{"compound": "GeSn3Si2N8", "space_group": "Pm", "method": "r2SCAN", "remark": "doubtful: it includes the strain energy of another functional's geometry", "GeSi5N8–GeSn5N8 mixing energy (Pm endmembers as reference) [meV per atom]": 71.92}